Relaxed structures from a DFT study of Ga on P's site at the In core of the 30° Shockley partial in InP (F-43m)

They can include metastable forms and reference structures, such as a clean host or a free molecule. Learned potentials proposed many of the starting structures, and made any amorphous part.

The defect in the dipole's cell (GaIn288P287, charge -1, net moment 1 μB), relaxed in r2SCAN:
576
Lattice="22.3452 -20.4671 0.9988 21.172 20.4671 -0.9253 0 0 16.707" pbc="T T T"
P 13.001 9.787 -0.403
In 27.548 7.217 -0.261
P 27.51 9.775 -0.258
In 15.424 10.643 -0.27
In 29.905 10.641 -0.341
P 17.892 6.389 -0.228
P 25.141 6.372 -0.201
In 20.311 7.229 -0.194
P 20.281 9.784 -0.205
In 22.693 10.629 -0.202
P 15.456 13.201 -0.242
P 22.696 13.186 -0.159
In 25.1 14.035 -0.196
In 17.876 14.05 -0.164
P 17.965 16.607 -0.068
P 25.131 16.591 -0.11
In 20.384 17.469 -0.051
In 15.859 0.442 0.03
P 13.521 -0.481 0.138
In 28.01 -2.99 0.197
Ga 33.018 -3.677 0.261
In 13.547 -3.036 0.292
In 11.174 -6.569 0.485
In 32.893 -6.265 0.541
P 11.225 -4.053 0.496
P 8.734 -7.284 0.622
In 6.346 -3.006 0.741
In 35.383 -2.866 0.948
P 6.395 -0.443 0.875
In 4.061 0.469 0.998
P 42.966 -0.439 1.107
In 40.568 0.425 1.175
P 4.408 3.002 1.248
P 35.708 -0.336 1.333
In 6.859 3.833 1.306
P 6.92 6.386 1.42
In 35.931 3.881 1.52
P 9.976 -0.638 1.632
P 35.969 6.437 1.56
In 9.359 7.206 1.618
P 11.892 2.92 1.716
P 33.525 3.126 1.684
In 31.144 7.284 1.7
P 31.127 9.832 1.731
In 11.804 10.658 1.684
In 14.302 3.827 1.841
P 14.243 6.38 1.764
P 28.76 6.384 1.821
P 16.649 9.789 1.827
In 26.308 10.626 1.837
P 31.297 -0.47 1.943
P 19.181 2.976 1.949
P 26.427 2.965 1.945
In 28.829 3.82 1.873
P 21.522 6.377 1.9
In 16.666 7.234 1.851
In 23.934 7.222 1.887
P 23.9 9.779 1.882
In 19.068 10.637 1.882
P 19.088 13.194 1.925
P 26.302 13.183 1.877
In 21.5 14.046 1.939
In 21.595 3.822 1.961
P 21.569 16.604 2.034
In 23.976 17.469 2.004
P 24.175 -0.442 2.098
In 12.245 0.411 2.142
In 19.346 0.427 2.126
In 26.582 0.408 2.05
P 16.944 -0.428 2.18
P 19.529 -17.479 2.303
In 21.934 -16.619 2.254
P 22.004 -14.061 2.338
In 24.419 -13.211 2.342
In 21.994 -6.392 2.335
P 21.925 -3.837 2.256
P 29.226 -3.846 2.34
In 17.1 -2.981 2.295
In 24.342 -2.995 2.256
In 33.543 0.649 2.312
In 17.198 -13.192 2.4
P 24.44 -10.652 2.371
P 17.199 -10.636 2.427
In 19.608 -9.793 2.376
In 26.862 -9.807 2.412
P 26.848 -7.25 2.381
P 19.58 -7.237 2.356
In 14.749 -6.405 2.448
In 29.28 -6.408 2.438
P 14.706 -3.848 2.407
In 9.961 -3.103 2.477
In 31.668 -2.982 2.459
P 31.728 -10.694 2.559
In 12.372 -9.821 2.568
P 12.354 -7.269 2.61
P 34.169 -7.259 2.612
In 7.529 -6.436 2.718
In 36.581 -6.387 2.836
P 7.559 -3.884 2.779
In 7.825 0.431 2.805
P 36.707 -3.829 2.95
In 39.128 -3.007 3.048
P 2.979 -0.439 3.106
In 0.589 0.436 3.167
P 39.399 -0.454 3.26
In 37.023 0.416 3.39
P 8.136 2.928 3.378
P 37.111 2.995 3.589
In 10.593 3.726 3.745
P 10.586 6.305 3.729
In 34.772 7.266 3.664
In 32.382 3.98 3.797
P 32.342 6.512 3.792
In 13.006 7.203 3.842
P 13.014 9.766 3.789
In 29.922 10.656 3.83
P 30.037 2.961 3.947
In 27.554 7.234 3.909
P 27.521 9.792 3.916
In 15.43 10.641 3.909
P 15.456 13.202 3.936
P 15.525 2.969 3.967
In 17.951 3.82 4.022
In 25.218 3.82 4.024
P 17.885 6.376 3.95
P 25.149 6.378 3.972
In 20.304 7.225 3.983
P 20.283 9.782 3.971
In 22.696 10.634 3.974
P 22.712 13.194 4.016
In 17.878 14.042 4.02
In 25.12 14.052 3.979
In 30.14 0.373 4.072
P 22.813 2.97 4.055
P 17.969 16.598 4.138
P 25.192 16.614 4.064
In 20.379 17.464 4.141
P 27.741 -0.457 4.175
P 20.579 -0.437 4.199
In 15.659 0.426 4.231
In 22.976 0.418 4.176
P 23.132 -17.472 4.34
In 25.551 -16.61 4.343
In 20.718 -2.989 4.338
In 18.33 -16.615 4.405
P 25.629 -14.054 4.434
In 20.799 -13.203 4.432
P 23.203 -7.241 4.433
In 18.375 -6.395 4.447
P 18.315 -3.841 4.376
P 25.553 -3.848 4.369
In 27.978 -3.003 4.401
P 13.219 -0.436 4.367
P 18.393 -14.053 4.477
In 28.055 -13.205 4.499
P 20.812 -10.644 4.463
P 28.092 -10.645 4.513
In 15.998 -9.8 4.527
In 23.226 -9.798 4.456
P 15.972 -7.247 4.519
In 25.626 -6.403 4.457
In 13.473 -2.986 4.473
P 13.599 -10.655 4.623
In 30.523 -9.792 4.623
P 30.536 -7.221 4.559
P 33.021 -3.752 4.584
In 11.11 -6.36 4.671
In 32.974 -6.338 4.661
P 11.056 -3.768 4.688
P 8.729 -7.257 4.797
In 6.433 -2.998 4.909
In 35.49 -2.971 5.034
P 6.741 -0.439 4.999
In 4.295 0.43 5.14
In 33.602 0.65 5.114
P 42.9 -0.443 5.304
In 40.511 0.43 5.388
P 4.447 2.984 5.414
P 35.852 -0.463 5.494
In 6.885 3.821 5.463
P 6.934 6.382 5.583
In 35.951 3.905 5.69
P 35.974 6.454 5.747
In 9.367 7.211 5.785
In 11.801 10.671 5.848
P 11.842 2.885 5.925
P 33.566 3.103 5.856
In 31.137 7.295 5.896
P 31.123 9.84 5.911
In 14.276 3.791 6.034
In 28.815 3.825 6.013
P 14.234 6.352 5.953
P 28.754 6.389 5.99
In 16.658 7.218 6.028
P 16.65 9.777 6.004
In 26.306 10.622 6.012
P 19.187 2.976 6.121
P 26.416 2.967 6.116
In 21.599 3.822 6.134
P 21.523 6.377 6.074
In 23.935 7.221 6.059
P 23.899 9.777 6.057
In 19.07 10.627 6.06
P 19.095 13.184 6.101
P 26.296 13.177 6.059
In 21.507 14.043 6.113
P 31.472 -0.388 6.158
In 26.544 0.411 6.249
P 21.585 16.601 6.207
In 23.989 17.478 6.165
P 16.965 -0.438 6.276
P 24.148 -0.445 6.287
In 19.359 0.426 6.259
In 21.927 -16.613 6.436
P 21.918 -3.838 6.443
In 17.097 -2.99 6.449
In 24.332 -2.995 6.442
P 19.521 -17.476 6.484
P 22.003 -14.054 6.515
In 24.416 -13.196 6.52
P 24.447 -10.639 6.547
P 19.577 -7.235 6.542
In 21.99 -6.393 6.518
P 14.705 -3.858 6.532
P 29.259 -3.814 6.513
In 17.205 -13.187 6.579
P 17.201 -10.632 6.614
In 19.609 -9.791 6.558
In 26.872 -9.793 6.593
P 26.867 -7.233 6.557
In 14.754 -6.413 6.604
In 29.298 -6.377 6.627
In 31.688 -2.911 6.577
In 12.103 0.403 6.564
P 31.731 -10.684 6.734
In 12.371 -9.826 6.702
P 12.355 -7.277 6.698
P 34.167 -7.227 6.794
In 7.523 -6.451 6.906
In 9.926 -3.101 6.918
In 36.599 -6.402 7.027
P 7.528 -3.904 6.999
P 36.658 -3.844 7.153
In 39.093 -2.994 7.222
P 3.014 -0.426 7.196
In 7.683 0.449 7.232
In 0.618 0.438 7.29
P 39.316 -0.439 7.471
In 36.919 0.451 7.618
P 8.092 2.967 7.58
P 9.933 -0.629 7.743
P 37.101 3.01 7.768
In 34.756 7.284 7.845
In 10.562 3.749 7.94
In 32.364 3.901 7.945
P 10.576 6.325 7.907
P 32.348 6.459 7.958
In 12.999 7.219 8.015
P 13.007 9.788 7.959
In 29.904 10.642 8.011
P 15.557 2.971 8.142
P 29.995 3.002 8.112
P 17.895 6.388 8.128
P 25.138 6.374 8.149
In 27.544 7.222 8.085
P 27.509 9.778 8.092
In 15.434 10.635 8.086
P 15.466 13.194 8.119
In 30.179 0.451 8.184
P 22.806 2.968 8.233
In 17.969 3.837 8.195
In 25.214 3.817 8.202
In 20.313 7.227 8.161
P 20.284 9.781 8.151
In 22.696 10.627 8.152
P 22.698 13.183 8.197
In 17.888 14.043 8.192
In 25.103 14.034 8.158
P 25.137 16.59 8.245
P 27.781 -0.434 8.324
P 17.969 16.601 8.293
In 20.389 17.469 8.308
P 20.528 -0.432 8.383
In 15.86 0.439 8.385
In 22.934 0.414 8.36
P 23.144 -17.472 8.508
In 25.564 -16.611 8.503
P 25.571 -3.836 8.54
In 20.691 -2.984 8.514
P 13.522 -0.482 8.492
In 18.33 -16.619 8.589
P 25.634 -14.054 8.6
In 20.799 -13.205 8.612
P 20.818 -10.646 8.64
In 23.232 -9.796 8.635
P 23.214 -7.239 8.608
In 18.358 -6.39 8.626
In 25.635 -6.393 8.633
P 18.285 -3.834 8.554
In 13.547 -3.036 8.646
In 27.996 -2.981 8.571
P 18.393 -14.057 8.657
In 28.063 -13.216 8.667
P 28.093 -10.652 8.689
In 15.981 -9.795 8.706
P 15.95 -7.237 8.7
P 30.53 -7.224 8.743
P 32.981 -3.742 8.717
P 13.569 -10.625 8.802
In 30.522 -9.795 8.804
In 11.173 -6.569 8.838
In 32.955 -6.32 8.849
P 11.225 -4.053 8.848
P 8.734 -7.283 8.974
In 6.35 -3.006 9.095
In 35.418 -2.931 9.224
P 6.398 -0.442 9.229
In 4.066 0.472 9.353
P 42.965 -0.438 9.462
In 40.565 0.422 9.534
P 35.623 -0.395 9.647
P 4.411 3.006 9.603
In 6.862 3.838 9.66
P 6.923 6.393 9.775
In 35.924 3.884 9.876
P 35.965 6.438 9.914
P 9.978 -0.639 9.986
P 33.518 3.127 10.035
In 9.362 7.214 9.971
In 11.797 10.681 10.027
P 11.894 2.92 10.069
P 14.246 6.379 10.118
In 31.142 7.287 10.052
P 31.126 9.835 10.083
In 14.304 3.825 10.196
In 28.815 3.839 10.215
P 28.754 6.398 10.168
In 16.668 7.232 10.207
In 23.936 7.221 10.242
P 16.652 9.788 10.186
P 23.902 9.778 10.237
In 19.071 10.634 10.238
In 26.309 10.625 10.191
P 26.304 13.182 10.232
P 31.259 -0.449 10.302
P 19.183 2.975 10.304
P 26.419 2.972 10.293
In 21.597 3.821 10.316
P 21.523 6.376 10.255
P 19.089 13.191 10.284
In 21.502 14.044 10.295
P 24.16 -0.441 10.444
In 26.561 0.415 10.399
P 21.573 16.601 10.389
In 23.98 17.468 10.358
P 16.946 -0.429 10.535
In 12.247 0.41 10.495
In 19.347 0.426 10.481
In 21.936 -16.619 10.609
P 21.912 -3.839 10.604
In 24.325 -2.993 10.604
P 19.531 -17.483 10.658
P 22.006 -14.06 10.691
In 24.421 -13.208 10.696
P 24.445 -10.65 10.724
In 19.606 -9.795 10.729
P 19.578 -7.239 10.709
P 26.856 -7.244 10.734
In 21.99 -6.394 10.688
P 29.226 -3.833 10.69
In 17.099 -2.981 10.65
In 31.654 -2.949 10.734
In 33.504 0.659 10.686
In 17.196 -13.194 10.754
P 17.198 -10.639 10.781
In 26.868 -9.802 10.77
In 14.749 -6.404 10.801
In 29.282 -6.389 10.814
P 14.705 -3.847 10.761
In 9.964 -3.103 10.832
P 31.728 -10.681 10.917
In 12.37 -9.817 10.922
P 12.353 -7.267 10.964
P 34.158 -7.214 10.972
In 7.53 -6.436 11.072
P 7.562 -3.885 11.133
In 36.592 -6.393 11.196
In 7.828 0.431 11.159
P 36.652 -3.835 11.301
In 39.098 -3.011 11.387
P 2.979 -0.439 11.458
In 0.588 0.435 11.521
P 39.365 -0.459 11.603
In 36.967 0.367 11.727
P 8.137 2.929 11.731
P 37.096 2.958 11.929
In 34.769 7.27 12.018
In 10.594 3.727 12.096
In 32.374 3.985 12.148
P 10.585 6.307 12.08
P 32.34 6.517 12.144
P 13.004 9.781 12.13
In 13.002 7.215 12.187
In 29.922 10.657 12.185
P 15.527 2.969 12.322
P 30.018 2.994 12.287
P 17.887 6.375 12.306
P 25.149 6.378 12.327
In 20.306 7.224 12.339
In 27.554 7.235 12.265
P 20.284 9.781 12.327
P 27.521 9.793 12.271
In 15.423 10.646 12.263
In 22.697 10.632 12.329
P 15.442 13.206 12.303
In 25.121 14.05 12.334
In 30.089 0.417 12.404
P 22.814 2.969 12.41
In 17.953 3.819 12.377
In 25.219 3.82 12.381
P 22.713 13.192 12.371
In 17.867 14.044 12.373
P 25.193 16.613 12.418
P 27.709 -0.452 12.518
In 22.976 0.417 12.533
P 17.951 16.6 12.475
In 20.365 17.462 12.484
P 20.58 -0.438 12.555
In 15.661 0.425 12.587
P 23.134 -17.474 12.694
In 25.552 -16.61 12.697
P 18.314 -3.841 12.73
P 25.533 -3.849 12.707
In 20.717 -2.99 12.694
In 27.953 -3 12.744
P 13.221 -0.436 12.722
In 18.313 -16.632 12.755
P 18.385 -14.066 12.829
P 25.629 -14.054 12.788
In 20.792 -13.211 12.785
P 20.808 -10.651 12.815
In 23.222 -9.802 12.808
P 23.2 -7.245 12.784
In 18.375 -6.396 12.801
In 25.621 -6.403 12.81
In 13.474 -2.986 12.828
In 28.054 -13.204 12.855
P 28.092 -10.644 12.869
In 15.998 -9.8 12.88
P 15.972 -7.247 12.872
P 30.533 -7.217 12.921
P 32.968 -3.711 12.864
P 13.598 -10.652 12.976
In 30.521 -9.785 12.987
In 11.111 -6.36 13.026
In 32.955 -6.29 13.04
P 11.057 -3.767 13.043
P 8.73 -7.256 13.151
In 6.434 -2.999 13.263
In 35.433 -2.976 13.412
P 6.741 -0.44 13.352
In 4.294 0.427 13.493
In 33.569 0.649 13.485
P 42.886 -0.444 13.649
In 40.493 0.424 13.734
P 4.446 2.981 13.768
In 6.883 3.817 13.817
P 35.82 -0.465 13.858
P 6.932 6.376 13.936
In 35.947 3.898 14.029
P 35.973 6.449 14.094
In 9.364 7.208 14.137
P 33.56 3.108 14.206
In 11.792 10.69 14.195
P 11.841 2.886 14.277
P 14.23 6.358 14.299
P 28.754 6.391 14.348
In 31.138 7.295 14.252
P 31.125 9.841 14.265
P 31.408 -0.355 14.448
In 14.274 3.796 14.384
In 28.815 3.829 14.373
P 21.525 6.375 14.43
In 16.654 7.222 14.38
In 23.937 7.219 14.416
P 16.644 9.781 14.356
P 23.9 9.776 14.413
In 19.064 10.631 14.412
In 26.307 10.62 14.368
P 26.296 13.175 14.414
P 19.189 2.975 14.477
P 26.417 2.968 14.473
In 21.603 3.82 14.491
P 19.089 13.188 14.453
In 21.501 14.044 14.464
In 23.983 17.477 14.515
P 16.967 -0.438 14.631
P 24.148 -0.447 14.645
In 19.362 0.425 14.616
In 26.544 0.41 14.609
P 21.576 16.603 14.552
P 19.514 -17.481 14.832
In 21.92 -16.617 14.786
P 21.92 -3.839 14.797
P 29.227 -3.81 14.824
In 17.1 -2.99 14.805
In 24.336 -2.999 14.796
P 21.997 -14.059 14.867
In 17.203 -13.189 14.93
In 24.411 -13.2 14.872
P 24.44 -10.644 14.899
In 19.608 -9.793 14.91
In 26.864 -9.797 14.948
P 19.577 -7.237 14.894
P 26.859 -7.239 14.906
In 21.991 -6.395 14.871
P 14.707 -3.858 14.887
In 31.658 -2.868 14.916
In 12.103 0.404 14.917
P 17.2 -10.634 14.965
In 14.755 -6.413 14.959
In 29.288 -6.369 14.991
P 31.727 -10.692 15.088
In 12.372 -9.826 15.057
P 12.357 -7.276 15.053
P 34.132 -7.219 15.165
In 7.524 -6.452 15.261
In 9.926 -3.102 15.272
In 36.559 -6.38 15.387
P 7.528 -3.904 15.354
P 36.636 -3.828 15.525
P 3.008 -0.428 15.546
In 39.068 -3.001 15.565
In 0.609 0.432 15.636
In 7.681 0.447 15.585
P 39.317 -0.444 15.821
P 8.091 2.965 15.934
In 36.928 0.464 15.966
P 9.932 -0.629 16.096
P 37.104 3.023 16.109
In 34.759 7.28 16.196
In 10.561 3.748 16.293
In 32.367 3.9 16.301
P 10.575 6.322 16.26
P 32.351 6.458 16.312
In 12.996 7.222 16.364
In 30.192 0.44 16.53
P 15.555 2.974 16.493
P 30 2.996 16.47
In 17.967 3.839 16.547
P 22.811 2.966 16.591
In 25.22 3.814 16.561
P 20.534 -0.433 16.74
P 27.79 -0.439 16.68
In 22.941 0.411 16.719
P 23.135 -17.479 16.858
In 18.331 -16.613 16.937
In 25.555 -16.621 16.854
P 18.291 -3.833 16.91
P 25.577 -3.838 16.895
In 20.699 -2.985 16.871
P 18.393 -14.052 17.009
P 25.622 -14.068 16.953
In 20.799 -13.203 16.965
In 28.049 -13.236 17.019
P 28.07 -10.681 17.041
P 20.817 -10.645 16.993
In 23.23 -9.796 16.988
P 23.212 -7.24 16.962
In 18.361 -6.39 16.98
In 25.634 -6.395 16.983
In 15.982 -9.795 17.059
P 30.501 -7.279 17.088
P 15.952 -7.237 17.053
P 13.572 -10.628 17.155
In 30.495 -9.825 17.155
